Computed values

crystal, space group, system, method, remark, result
L21 Cu₂ZrAl, -, -, RPBE + Boltzmann transport with electron-phonon scattering, the same calculation in r2SCAN missed its lab check on Hall coefficients for a constant mean free path, "ordinary RH at 295 K (low-field limit, negative if electron-like) -2.41 ×10⁻¹⁰ m³/C; μ_Hall (T = 295 K, e-ph scattering only) 14 cm2/V·s"
LiPdH, "P4/mmm, #123", at the r2SCAN equilibrium geometry, PBEsol + Boltzmann transport with a constant mean free path, the same calculation in r2SCAN missed its lab check; a component's sign depends on the scattering that is assumed, "low-field ordinary Hall constant at 295 K for a field applied along the a direction (positive if hole-like) -3.05 ×10⁻¹⁰ m³/C; RH (ordinary, B → 0, B ∥ c, T = 295 K, negative if electron-like) 3.34 ×10⁻¹⁰ m³/C; direction-averaged initial slope dρ_H/dB of the ordinary Hall resistivity at 295 K (negative if electron-like) -0.924 ×10⁻¹⁰ m³/C"
Ta₂OsB₂, "P4/mnc, #128", at the r2SCAN equilibrium geometry, LAK + Boltzmann transport with a constant relaxation time, the same calculation in r2SCAN missed its lab check on Hall coefficients for a constant mean free path; the mean Hall coefficient's sign depends on the scattering that is assumed, "low-field ordinary Hall constant at 295 K for a field applied along the a direction (positive if hole-like) 2.60 ×10⁻¹⁰ m³/C; RH (ordinary, B → 0, B ∥ c, T = 295 K, negative if electron-like) -8.58 ×10⁻¹⁰ m³/C; direction-averaged initial slope dρ_H/dB of the ordinary Hall resistivity at 295 K (negative if electron-like) -1.13 ×10⁻¹⁰ m³/C"
Nb₂PdS₆, "C2/m, #12", r2SCAN-optimized geometry with lattice parameters b < c < a, PBEsol + Boltzmann transport with a constant relaxation time, "the same calculation in r2SCAN missed its lab check on Hall coefficients for a constant mean free path; without dispersion, so weakly bound layers or chains may lie too far apart; it has a gap, or nearly one, in some functional, so may be no metal; the mean Hall coefficient's sign depends on the scattering that is assumed; so anisotropic that a polycrystal's value can lie far from the mean; numerically unsure, as it hardly conducts in one direction", direction-averaged initial slope dρ_H/dB of the ordinary Hall resistivity at 295 K (negative if electron-like) 12.7 ×10⁻¹⁰ m³/C
YCoC₂, "Amm2, #38", cell setting with a < b < c, r2SCAN + Boltzmann transport with electron-phonon scattering, this method missed its lab check on Hall coefficients for a constant mean free path; the functionals disagree on the Hall coefficient's sign, "low-field ordinary Hall constant at 295 K for a field applied along the a direction (positive if hole-like) 4.29 ×10⁻¹⁰ m³/C; ordinary RH at 295 K (H ∥ b, low-field limit, negative if electron-like) 3.04 ×10⁻¹⁰ m³/C; RH (ordinary, B → 0, B ∥ c, T = 295 K, negative if electron-like) -8.90 ×10⁻¹⁰ m³/C; direction-averaged initial slope dρ_H/dB of the ordinary Hall resistivity at 295 K (negative if electron-like) -0.522 ×10⁻¹⁰ m³/C"
LaPd₂Sb₂, "P4/nmm, #129", at the r2SCAN equilibrium geometry, r2SCAN + Boltzmann transport with a constant mean free path, this method missed its lab check, "low-field ordinary Hall constant at 295 K for a field applied along the a direction (positive if hole-like) 4.38 ×10⁻¹⁰ m³/C; RH (ordinary, B → 0, B ∥ c, T = 295 K, negative if electron-like) -0.877 ×10⁻¹⁰ m³/C; direction-averaged initial slope dρ_H/dB of the ordinary Hall resistivity at 295 K (negative if electron-like) 2.63 ×10⁻¹⁰ m³/C"
TaNiB, "Cmcm, #63", "r²SCAN meta-GGA geometry, axes labelled b, a, c from longest to shortest", LAK + Boltzmann transport with a constant mean free path, the same calculation in r2SCAN missed its lab check; a component's sign depends on the scattering that is assumed; so anisotropic that a polycrystal's value can lie far from the mean, "low-field ordinary Hall constant at 295 K for a field applied along the a direction (positive if hole-like) 2.26 ×10⁻¹⁰ m³/C; ordinary RH at 295 K (H ∥ b, low-field limit, negative if electron-like) 4.08 ×10⁻¹⁰ m³/C; RH (ordinary, B → 0, B ∥ c, T = 295 K, negative if electron-like) -0.471 ×10⁻¹⁰ m³/C; direction-averaged initial slope dρ_H/dB of the ordinary Hall resistivity at 295 K (negative if electron-like) 1.96 ×10⁻¹⁰ m³/C"
YRh4B4, P42/nmc, r2SCAN structure, r2SCAN + Boltzmann transport with a constant mean free path, this method missed its lab check, "low-field ordinary Hall constant at 295 K for a field applied along the a direction (positive if hole-like) -0.136 ×10⁻¹⁰ m³/C; RH (ordinary, B → 0, B ∥ c, T = 295 K, negative if electron-like) -3.53 ×10⁻¹⁰ m³/C; direction-averaged initial slope dρ_H/dB of the ordinary Hall resistivity at 295 K (negative if electron-like) -1.27 ×10⁻¹⁰ m³/C"
SrAu₃Ge, "P4/nmm, #129", at the r2SCAN equilibrium geometry, r2SCAN + spin-orbit coupling + Boltzmann transport with a constant relaxation time, the same calculation in r2SCAN missed its lab check on Hall coefficients for a constant mean free path, "low-field ordinary Hall constant at 295 K for a field applied along the a direction (positive if hole-like) -1.68 ×10⁻¹⁰ m³/C; RH (ordinary, B → 0, B ∥ c, T = 295 K, negative if electron-like) 0.111 ×10⁻¹⁰ m³/C; direction-averaged initial slope dρ_H/dB of the ordinary Hall resistivity at 295 K (negative if electron-like) -1.08 ×10⁻¹⁰ m³/C"
Li₅Sn₂, "R3̄m, #166", at the r2SCAN equilibrium geometry, PBEsol + Boltzmann transport with a constant mean free path, the same calculation in r2SCAN missed its lab check, "low-field ordinary Hall constant at 295 K for a field applied along the a direction (positive if hole-like) 3.04 ×10⁻¹⁰ m³/C; RH (ordinary, B → 0, B ∥ c, T = 295 K, negative if electron-like) 2.23 ×10⁻¹⁰ m³/C; direction-averaged initial slope dρ_H/dB of the ordinary Hall resistivity at 295 K (negative if electron-like) 2.77 ×10⁻¹⁰ m³/C"
SrGa₂, "P6/mmm, #191", -, r2SCAN + Boltzmann transport with electron-phonon scattering, this method missed its lab check on Hall coefficients for a constant mean free path; so anisotropic that a polycrystal's value can lie far from the mean, "low-field ordinary Hall constant at 295 K for a field applied along the a direction (positive if hole-like) -7.16 ×10⁻¹⁰ m³/C; RH (ordinary, B → 0, B ∥ c, T = 295 K, negative if electron-like) 12.0 ×10⁻¹⁰ m³/C; direction-averaged initial slope dρ_H/dB of the ordinary Hall resistivity at 295 K (negative if electron-like) -0.777 ×10⁻¹⁰ m³/C"
epsilon-NiIn, "P6/mmm, #191", at the r2SCAN equilibrium geometry, LAK + Boltzmann transport with a constant relaxation time, the same calculation in r2SCAN missed its lab check on Hall coefficients for a constant mean free path; so anisotropic that a polycrystal's value can lie far from the mean, "low-field ordinary Hall constant at 295 K for a field applied along the a direction (positive if hole-like) 2.12 ×10⁻¹⁰ m³/C; RH (ordinary, B → 0, B ∥ c, T = 295 K, negative if electron-like) -5.99 ×10⁻¹⁰ m³/C; direction-averaged initial slope dρ_H/dB of the ordinary Hall resistivity at 295 K (negative if electron-like) -0.583 ×10⁻¹⁰ m³/C"
RhSi, "P2₁/c, #14", "r²SCAN geometry, a < b < c setting", HSE06 + Boltzmann transport with a constant relaxation time, "the same calculation in r2SCAN missed its lab check on Hall coefficients for a constant mean free path; its Fermi surface is small, so slight doping could change this greatly", direction-averaged initial slope dρ_H/dB of the ordinary Hall resistivity at 295 K (negative if electron-like) 50.3 ×10⁻¹⁰ m³/C
LiCu₂Sn, "P6₃/mmc, #194", at the r2SCAN equilibrium geometry, PBEsol + Boltzmann transport with a constant mean free path, the same calculation in r2SCAN missed its lab check, "low-field ordinary Hall constant at 295 K for a field applied along the a direction (positive if hole-like) 2.18 ×10⁻¹⁰ m³/C; RH (ordinary, B → 0, B ∥ c, T = 295 K, negative if electron-like) 3.02 ×10⁻¹⁰ m³/C; direction-averaged initial slope dρ_H/dB of the ordinary Hall resistivity at 295 K (negative if electron-like) 2.46 ×10⁻¹⁰ m³/C"
La₃Ga, "Pm3̄m, #221", at the r2SCAN equilibrium geometry, HSE06 + Boltzmann transport with a constant mean free path, the same calculation in r2SCAN missed its lab check; the lattice has imaginary phonons at 295 K in one or more functionals, "ordinary RH at 295 K (low-field limit, negative if electron-like) -0.840 ×10⁻¹⁰ m³/C"
Pt₃Ga, "I4/mcm, #140", at the r2SCAN equilibrium geometry, HSE06 + Boltzmann transport with a constant mean free path, the same calculation in r2SCAN missed its lab check; the lattice has imaginary phonons at 295 K in one or more functionals; the mean Hall coefficient's sign depends on the scattering that is assumed, "low-field ordinary Hall constant at 295 K for a field applied along the a direction (positive if hole-like) -0.906 ×10⁻¹⁰ m³/C; RH (ordinary, B → 0, B ∥ c, T = 295 K, negative if electron-like) -0.182 ×10⁻¹⁰ m³/C; direction-averaged initial slope dρ_H/dB of the ordinary Hall resistivity at 295 K (negative if electron-like) -0.665 ×10⁻¹⁰ m³/C"
Ru, -, at the r2SCAN equilibrium geometry, r2SCAN + Boltzmann transport with a constant mean free path, this method missed its lab check, "low-field ordinary Hall constant at 295 K for a field applied along the a direction (positive if hole-like) 0.357 ×10⁻¹⁰ m³/C; RH (ordinary, B → 0, B ∥ c, T = 295 K, negative if electron-like) 0.053 ×10⁻¹⁰ m³/C; direction-averaged initial slope dρ_H/dB of the ordinary Hall resistivity at 295 K (negative if electron-like) 0.255 ×10⁻¹⁰ m³/C"
Rb₂Au₃Tl, "Pmma, #51", "r²SCAN geometry, a < b < c setting", r2SCAN + spin-orbit coupling + Boltzmann transport with a constant relaxation time, the same calculation in r2SCAN missed its lab check on Hall coefficients for a constant mean free path; the mean Hall coefficient's sign depends on the scattering that is assumed; so anisotropic that a polycrystal's value can lie far from the mean, "low-field ordinary Hall constant at 295 K for a field applied along the a direction (positive if hole-like) -152 ×10⁻¹⁰ m³/C; ordinary RH at 295 K (H ∥ b, low-field limit, negative if electron-like) 101 ×10⁻¹⁰ m³/C; RH (ordinary, B → 0, B ∥ c, T = 295 K, negative if electron-like) 35.5 ×10⁻¹⁰ m³/C; direction-averaged initial slope dρ_H/dB of the ordinary Hall resistivity at 295 K (negative if electron-like) -5.25 ×10⁻¹⁰ m³/C"
Hf₃Si₂, "P4/mbm, #127", at the r2SCAN equilibrium geometry, r2SCAN + Boltzmann transport with a constant mean free path, this method missed its lab check; a component's sign depends on the scattering that is assumed, "low-field ordinary Hall constant at 295 K for a field applied along the a direction (positive if hole-like) 1.06 ×10⁻¹⁰ m³/C; RH (ordinary, B → 0, B ∥ c, T = 295 K, negative if electron-like) 2.07 ×10⁻¹⁰ m³/C; direction-averaged initial slope dρ_H/dB of the ordinary Hall resistivity at 295 K (negative if electron-like) 1.39 ×10⁻¹⁰ m³/C"
CaIn, I4/mmm, r2SCAN structure, PBEsol + Boltzmann transport with a constant mean free path, the same calculation in r2SCAN missed its lab check; a component's sign depends on the scattering that is assumed; so anisotropic that a polycrystal's value can lie far from the mean, "low-field ordinary Hall constant at 295 K for a field applied along the a direction (positive if hole-like) 2.88 ×10⁻¹⁰ m³/C; RH (ordinary, B → 0, B ∥ c, T = 295 K, negative if electron-like) 1.74 ×10⁻¹⁰ m³/C; direction-averaged initial slope dρ_H/dB of the ordinary Hall resistivity at 295 K (negative if electron-like) 2.50 ×10⁻¹⁰ m³/C"
Sc₅Pd₄Si₆, "Immm, #71", "r²SCAN geometry, a < b < c setting", LAK + Boltzmann transport with a constant relaxation time, the same calculation in r2SCAN missed its lab check on Hall coefficients for a constant mean free path; so anisotropic that a polycrystal's value can lie far from the mean, "low-field ordinary Hall constant at 295 K for a field applied along the a direction (positive if hole-like) -9.99 ×10⁻¹⁰ m³/C; ordinary RH at 295 K (H ∥ b, low-field limit, negative if electron-like) 14.0 ×10⁻¹⁰ m³/C; RH (ordinary, B → 0, B ∥ c, T = 295 K, negative if electron-like) 17.5 ×10⁻¹⁰ m³/C; direction-averaged initial slope dρ_H/dB of the ordinary Hall resistivity at 295 K (negative if electron-like) 7.17 ×10⁻¹⁰ m³/C"
δ-AuSn, P63/mmc, r2SCAN structure, r2SCAN + spin-orbit coupling + Boltzmann transport with a constant relaxation time, the same calculation in r2SCAN missed its lab check on Hall coefficients for a constant mean free path, "low-field ordinary Hall constant at 295 K for a field applied along the a direction (positive if hole-like) -1.21 ×10⁻¹⁰ m³/C; RH (ordinary, B → 0, B ∥ c, T = 295 K, negative if electron-like) -2.19 ×10⁻¹⁰ m³/C; direction-averaged initial slope dρ_H/dB of the ordinary Hall resistivity at 295 K (negative if electron-like) -1.54 ×10⁻¹⁰ m³/C"
LaIr₂As₂, "P4/nmm, #129", at the r2SCAN equilibrium geometry, r2SCAN + Boltzmann transport with a constant relaxation time, this method missed its lab check on Hall coefficients for a constant mean free path, "low-field ordinary Hall constant at 295 K for a field applied along the a direction (positive if hole-like) 3.29 ×10⁻¹⁰ m³/C; RH (ordinary, B → 0, B ∥ c, T = 295 K, negative if electron-like) 3.64 ×10⁻¹⁰ m³/C; direction-averaged initial slope dρ_H/dB of the ordinary Hall resistivity at 295 K (negative if electron-like) 3.41 ×10⁻¹⁰ m³/C"
CaCd₂, "Imma, #74", "r²SCAN geometry, a < b < c setting", r2SCAN + spin-orbit coupling + Boltzmann transport with a constant relaxation time, the same calculation in r2SCAN missed its lab check on Hall coefficients for a constant mean free path; a component's sign depends on the scattering that is assumed, "low-field ordinary Hall constant at 295 K for a field applied along the a direction (positive if hole-like) 0.197 ×10⁻¹⁰ m³/C; ordinary RH at 295 K (H ∥ b, low-field limit, negative if electron-like) 3.27 ×10⁻¹⁰ m³/C; RH (ordinary, B → 0, B ∥ c, T = 295 K, negative if electron-like) 0.660 ×10⁻¹⁰ m³/C; direction-averaged initial slope dρ_H/dB of the ordinary Hall resistivity at 295 K (negative if electron-like) 1.38 ×10⁻¹⁰ m³/C"
TiRhSi, "Pnma, #62", "r²SCAN geometry, b < a < c setting", PBEsol + Boltzmann transport with a constant relaxation time, the same calculation in r2SCAN missed its lab check on Hall coefficients for a constant mean free path; a component's sign depends on the scattering that is assumed, "low-field ordinary Hall constant at 295 K for a field applied along the a direction (positive if hole-like) 1.06 ×10⁻¹⁰ m³/C; ordinary RH at 295 K (H ∥ b, low-field limit, negative if electron-like) 3.21 ×10⁻¹⁰ m³/C; RH (ordinary, B → 0, B ∥ c, T = 295 K, negative if electron-like) 0.888 ×10⁻¹⁰ m³/C; direction-averaged initial slope dρ_H/dB of the ordinary Hall resistivity at 295 K (negative if electron-like) 1.72 ×10⁻¹⁰ m³/C"
SrHg2, P6/mmm, r2SCAN structure, PBEsol + Boltzmann transport with a constant relaxation time, the same calculation in r2SCAN missed its lab check on Hall coefficients for a constant mean free path; the lattice has imaginary phonons at 295 K in one or more functionals; a component's sign depends on the scattering that is assumed, "low-field ordinary Hall constant at 295 K for a field applied along the a direction (positive if hole-like) 1.12 ×10⁻¹⁰ m³/C; RH (ordinary, B → 0, B ∥ c, T = 295 K, negative if electron-like) 12.1 ×10⁻¹⁰ m³/C; direction-averaged initial slope dρ_H/dB of the ordinary Hall resistivity at 295 K (negative if electron-like) 4.79 ×10⁻¹⁰ m³/C"
NaPd3H2, Cmmm, "r2SCAN structure, axes c < a < b", HSE06 + Boltzmann transport with a constant mean free path, the same calculation in r2SCAN missed its lab check; the mean Hall coefficient's sign depends on the scattering that is assumed; so anisotropic that a polycrystal's value can lie far from the mean, "low-field ordinary Hall constant at 295 K for a field applied along the a direction (positive if hole-like) 0.063 ×10⁻¹⁰ m³/C; ordinary RH at 295 K (H ∥ b, low-field limit, negative if electron-like) 0.585 ×10⁻¹⁰ m³/C; RH (ordinary, B → 0, B ∥ c, T = 295 K, negative if electron-like) -0.598 ×10⁻¹⁰ m³/C; direction-averaged initial slope dρ_H/dB of the ordinary Hall resistivity at 295 K (negative if electron-like) 0.016 ×10⁻¹⁰ m³/C"
YPtSi, "Pnma, #62", "r²SCAN geometry, b < a < c setting", r2SCAN + spin-orbit coupling + Boltzmann transport with a constant mean free path, the same calculation in r2SCAN missed its lab check; a component's sign depends on the scattering that is assumed; so anisotropic that a polycrystal's value can lie far from the mean, "low-field ordinary Hall constant at 295 K for a field applied along the a direction (positive if hole-like) 5.26 ×10⁻¹⁰ m³/C; ordinary RH at 295 K (H ∥ b, low-field limit, negative if electron-like) -2.40 ×10⁻¹⁰ m³/C; RH (ordinary, B → 0, B ∥ c, T = 295 K, negative if electron-like) 3.25 ×10⁻¹⁰ m³/C; direction-averaged initial slope dρ_H/dB of the ordinary Hall resistivity at 295 K (negative if electron-like) 2.03 ×10⁻¹⁰ m³/C"
NaCl-type LaTe, -, at the r2SCAN equilibrium geometry, HSE06 + Boltzmann transport with a constant mean free path, "the same calculation in r2SCAN missed its lab check; without dispersion, so weakly bound layers or chains may lie too far apart", "ordinary RH at 295 K (low-field limit, negative if electron-like) -3.41 ×10⁻¹⁰ m³/C"
MgIn₃, "Pm3̄m, #221", at the r2SCAN equilibrium geometry, HSE06 + Boltzmann transport with a constant relaxation time, the same calculation in r2SCAN missed its lab check on Hall coefficients for a constant mean free path; the mean Hall coefficient's sign depends on the scattering that is assumed, "ordinary RH at 295 K (low-field limit, negative if electron-like) -0.107 ×10⁻¹⁰ m³/C"
Ni₃Sb, "Pmmn, #59", "crystal structure from r2SCAN, cell edges a, c, b in order of increasing length", r2SCAN + Boltzmann transport with a constant relaxation time, this method missed its lab check on Hall coefficients for a constant mean free path, "low-field ordinary Hall constant at 295 K for a field applied along the a direction (positive if hole-like) 1.35 ×10⁻¹⁰ m³/C; ordinary RH at 295 K (H ∥ b, low-field limit, negative if electron-like) -0.266 ×10⁻¹⁰ m³/C; RH (ordinary, B → 0, B ∥ c, T = 295 K, negative if electron-like) 0.098 ×10⁻¹⁰ m³/C; direction-averaged initial slope dρ_H/dB of the ordinary Hall resistivity at 295 K (negative if electron-like) 0.394 ×10⁻¹⁰ m³/C"
TlCu2S2, I4/mmm, r2SCAN structure, r2SCAN + spin-orbit coupling + Boltzmann transport with a constant relaxation time, the same calculation in r2SCAN missed its lab check on Hall coefficients for a constant mean free path; so anisotropic that a polycrystal's value can lie far from the mean, "low-field ordinary Hall constant at 295 K for a field applied along the a direction (positive if hole-like) 2.39 ×10⁻¹⁰ m³/C; RH (ordinary, B → 0, B ∥ c, T = 295 K, negative if electron-like) 2.32 ×10⁻¹⁰ m³/C; direction-averaged initial slope dρ_H/dB of the ordinary Hall resistivity at 295 K (negative if electron-like) 2.37 ×10⁻¹⁰ m³/C"